Compound & Case & Method & Remark & Result \\
\hline
gas-phase reaction Al(CH3CH(CH3)O)(CH3)2 + Si(OCH3)(OSiH3)3 → Al(OSi(OSiH3)3)(CH3)2 + CH3CH(CH3)OCH3 & second reactant: a molecular model of a methoxy group; surface modeled: silica & ωB97M-V//ωB97X-D3(BJ) & not checked against measurements & activation enthalpy at 298 K (from separated reactants, singlet path) 113.6 kJ/mol \\
gas-phase reaction Ru(EtCp)(dmpd) + Si(OH)4 → Ru(OSi(OH)3)(dmpd) + EtCpH & second reactant: a molecular model of a silanol, in a model with no Si-H; surface modeled: silica; EtCpH: 1-ethylcyclopentadiene, dmpd: 2,4-dimethylpentadienyl & PBE0-D3(BJ)//ωB97X-D3(BJ) & not checked against measurements; the saddle lies below the separated products; part of the path wasn't followed, so the barrier may be higher & activation enthalpy at 298 K (from separated reactants, singlet path) 137.1 kJ/mol \\
gas-phase reaction Sr(NEtMe)2 → SrH(NEtMe) + MeN=CHMe & - & r²SCAN-D4//PBE0-D3(BJ) & not checked against measurements; the saddle lies below the separated products & activation enthalpy at 298 K (one step) 81.1 kJ/mol \\
gas-phase reaction BCl2(NEt2) → BCl2(NHEt) + C2H4 & - & ωB97M(2)//PBE0-D3(BJ) & not checked against measurements & activation enthalpy at 298 K (one step) 347.6 kJ/mol \\